wurtzite gallium nitride, iron-for-gallium substitution neighboring a zinc-for-gallium substitution, charge -1, spin 5/2, about Cs symmetry, nucleus: Ga with 4 N at 1.94 to 1.95 Å, 3.19 Å from the atom with the most spin | PBEsol on HSE06 geometries (remark: the isotropic part lacks core polarization) | gallium-69 contact hyperfine constant: 9.72 MHz | ⁶⁹Ga anisotropic hyperfine parameter b (A∥ = a + 2b): 1.07 MHz
monoclinic gallium oxide, lithium-for-gallium substitution neighboring a hydrogen interstitial, charge +1, spin 1, on the Ga site with 4 O at a mean 1.84 Å, about Cs symmetry, nucleus: Ga with 6 O at 1.93 to 2.07 Å, 2.0 Å from the atom with the most spin, mean of 2 alike | r²SCAN on HSE06 geometries (remark: the isotropic part lacks core polarization; in a test radical the isotropic part was over 25% off the all-electron value) | gallium-69 contact hyperfine constant: -30.7 MHz | ⁶⁹Ga anisotropic hyperfine parameter b (A∥ = a + 2b): -0.29 MHz